crystal	symmetry	functional	result
tetragonal Pd8Ti	I4/mmm	r²SCAN	average Ti Bader charge 1.63 e; average Pd Bader charge -0.20 e
triclinic C7H13InO2	P-1	r2SCAN+rVV10	average In Bader charge 1.51 e; average H Bader charge 0.03 e; average C Bader charge 0.09 e; average O Bader charge -1.26 e
orthorhombic Ca11Sb9Sn	Iba2	r2SCAN+rVV10	average Ca Bader charge 1.39 e; average Sn Bader charge -0.11 e; average Sb Bader charge -1.69 e
tetragonal GaMnSi	I4/mmm	r²SCAN	average Mn Bader charge -0.22 e; average Ga Bader charge 0.06 e; average Si Bader charge 0.16 e